Computed values

Within BLYP, Sr2Ni6Sn (C2/m, no. 12) is found to have a formation energy of -0.05 eV per atom.
RaI4(100) (P-1, no. 2) (5.8 Å thick film) was studied in r²SCAN (remark: doubtful: it includes the strain energy of another functional's geometry), where its surface energy equals 0.11 J/m².
A sheet of CaMgP2Se6 (R3) (1 layer) was studied in rVV10, where its cleavage energy equals 0.31 J/m².
The V_Au× defect in CaAuF4 (I4/mcm, no. 140) (24-site supercell, all Δμ = 0 relative to the elemental phases) was studied in HSE06 (remark: doubtful: it includes the strain energy of another functional's geometry), where its formation energy equals -0.75 eV.